{"formula": "2H-aluminum nitride", "case": "Al-site vacancy, charge -2, spin 1/2, about Cs symmetry, nucleus: N with 3 Al at 1.79 to 1.80 Å, 3.48 Å from the atom with the most spin, mean of 2 alike", "xc": "PBEsol on HSE06 geometries", "isotropic ¹⁴N hyperfine coupling a [MHz]": 3.46, "axial ¹⁴N hyperfine coupling b (A∥ = a + 2b) [MHz]": 4.37, "quadrupole coupling eQVzz/h of ¹⁴N [MHz]": -0.36, "net spin on the atom (in its Voronoi cell) [electrons]": 0.097}
{"formula": "BN", "sg": "F-43m", "case": "vacancy of B next to a vacancy of N, charge -1, spin 1/2, about Cs symmetry, nucleus: N with 4 B at 1.56 to 1.59 Å, 2.45 Å from the atom with the most spin, mean of 2 alike", "xc": "HSE06", "isotropic ¹⁴N hyperfine coupling a [MHz]": 7.50, "axial ¹⁴N hyperfine coupling b (A∥ = a + 2b) [MHz]": 2.44, "quadrupole coupling eQVzz/h of ¹⁴N [MHz]": 0.18, "field-gradient asymmetry η": 0.13, "net spin on the atom (in its Voronoi cell) [electrons]": 0.038, "net s spin on the atom (in its PAW sphere) [electrons]": 0.003}
{"formula": "sinoite (disilicon dinitride oxide)", "case": "N-site vacancy, charge 0, spin 1/2, about C1 symmetry, nucleus: N with 3 Si at 1.71 to 1.72 Å, 4.67 Å from the atom with the most spin", "xc": "r²SCAN on HSE06 geometries", "remark": "a lower, rearranged state exists; the state is in doubt; in a test radical the isotropic part was over 25% off the all-electron value", "isotropic ¹⁴N hyperfine coupling a [MHz]": 14.8, "axial ¹⁴N hyperfine coupling b (A∥ = a + 2b) [MHz]": 2.90}
{"formula": "beta-Si3N4", "sg": "P63/m", "case": "interstitial Ta, charge +1, spin 1, about S6 symmetry, nucleus: N with 3 Si at 1.73 to 1.74 Å, 3.29 Å from the atom with the most spin, mean of 6 alike", "xc": "r²SCAN on HSE06 geometries", "remark": "in a test radical the isotropic part was over 25% off the all-electron value", "isotropic ¹⁴N hyperfine coupling a [MHz]": 2.17, "axial ¹⁴N hyperfine coupling b (A∥ = a + 2b) [MHz]": 0.54}
{"formula": "α-gallium nitride", "case": "Ge substitutional on Ga paired with a Ga-site vacancy, charge -1, spin 1/2, about Cs symmetry, nucleus: N with 3 Ga at 1.85 to 1.86 Å, 3.49 Å from the atom with the most spin, mean of 2 alike", "xc": "r²SCAN on HSE06 geometries", "remark": "in a test radical the isotropic part was over 25% off the all-electron value", "isotropic ¹⁴N hyperfine coupling a [MHz]": 5.17, "axial ¹⁴N hyperfine coupling b (A∥ = a + 2b) [MHz]": 2.51}